Computed values

When 2H-AlN is calculated with r2SCAN, the formation energy is -1.63 eV per atom. In experiments on AlN (P63mc), the formation enthalpy is -318.6 kJ/mol (hexagonal). We ran r2SCAN on orthorhombic HfLa₂N [Immm] (remark: without LO-TO splitting) and found that its highest zone-center phonon frequency is 471 cm⁻¹. We ran PBEsol on monoclinic Pt₁₀WMn [C2/m] (remark: not the ground state) and found that its bulk modulus is 277 GPa. We ran MACE-MPA-0 (machine-learned potential) on rhombohedral LaInTe₂ [R3m] and found that its elastic constant C44 is 9.35 GPa, its Poisson's ratio (Hill average) is 0.281, its longitudinal speed of sound in a polycrystal is 2.641 km/s, its transverse speed of sound in a polycrystal is 1.458 km/s and its elastic Debye temperature is 143.6 K. When TiIr2Cu [I4/mmm] is calculated with PBEsol, the bulk modulus is 260 GPa. When orthorhombic GaY₃O₆ [Cmc2₁] is calculated with PBEsol, the lowest optical phonon at the zone centre (negative if imaginary) is 91.49 cm⁻¹. When monoclinic Cd₂K₂OSe₂ [C2/m] ((010) plane strained biaxially by -1.5%) is calculated with MS-PBEl, the energy relative to the unstrained cell is 2.097 meV/atom and the mean in-plane stress, positive in tension is -0.781 GPa. When hexagonal Cu₄V₃ [P6/mmm] is calculated with PET-MAD-S 1.6 (machine-learned potential) (remark: without LO-TO splitting), the highest zone-center phonon frequency is 341 cm⁻¹.